Computed values

PET-OMat-S (machine-learned potential) run on Ge5S2Se2Te (R3m) finished: bulk elastic modulus = 34 GPa